Crystal & Space group & Case & Method & Result \\
\hline
MgAg₂F₈ & I422 & on the lattice of MgCu2F8 & PBEsol & median energy of the optical transitions 3.966 eV \\
tantalum pentoxide & C2/m & at 3 GPa & HSE06+BSE & median energy of the optical transitions 7.000 eV \\
AgAlO2 & Pna21 & - & v2-sregTM & median energy of the optical transitions 7.577 eV \\
molybdenum disulfide & P6̄m2 & - & LDA & median energy of the optical transitions 3.848 eV \\
tungsten thiotetrabromide & P1̄ & - & MS0 & median energy of the optical transitions 3.956 eV \\
sodium oxide & Pnma & - & HSE06+BSE & median energy of the optical transitions 5.436 eV \\
SrRu2S6 & P-31m & - & r2SCANh & median energy of the optical transitions 3.312 eV \\
Cu₂CdSiTe₄ & C2 & - & PBEsol & median energy of the optical transitions 2.891 eV; energy relative to the I-42m order 17.18 meV/atom \\
thortveitite-type scandium pyrogermanate & C2/m & at 3 GPa & r²SCAN & median energy of the optical transitions 9.401 eV \\
CaMgAl₂O₅ & Cm & - & PBEsol & median energy of the optical transitions 10.33 eV \\
ZnBiNO & P4/nmm & at 12 GPa & r²SCAN & median energy of the optical transitions 4.881 eV \\
Mg2SnSiN4 & I-42m & +0.5% uniaxial strain along [001] & vdW-DF2 & median energy of the optical transitions 7.173 eV \\
SnGe3Se3Te & Amm2 & +2% biaxial strain in the (100) plane, other dimensions held & PBEsol & median energy of the optical transitions 1.632 eV; energy relative to the unstrained cell 6.377 meV/atom; mean in-plane stress, positive in tension 2.125 GPa \\
HfSn₂S₄Se₂ & P3̄m1 & - & rev-vdW-DF2 & median energy of the optical transitions 4.128 eV; hole mass (harmonic mean over directions) 0.434 m_e \\
Mg₂CuGaSe₄ & I4̄ & at 2 GPa & r²SCAN & median energy of the optical transitions 6.097 eV \\
Cu2CdSiSe4 & I-42m & on the lattice of Cu2CdGeSe4 & PBEsol & median energy of the optical transitions 3.422 eV \\